{"compound": "211 MAX phase AlNb2C", "method": "DFT-r2SCAN", "formation enthalpy [eV atom⁻¹]": -0.63}
{"compound": "VTiB2", "space_group": "P4/mmm, No. 123", "method": "DFT-PBEsol", "formation enthalpy [eV atom⁻¹]": -0.40}
{"compound": "HgNa2O2", "space_group": "I4/mmm, No. 139", "method": "DFT-r2SCAN", "formation enthalpy [eV atom⁻¹]": -1.22}
{"compound": "Al2GaAsP2", "space_group": "P3m1, No. 156", "method": "DFT-PBE", "formation enthalpy [eV atom⁻¹]": -0.51}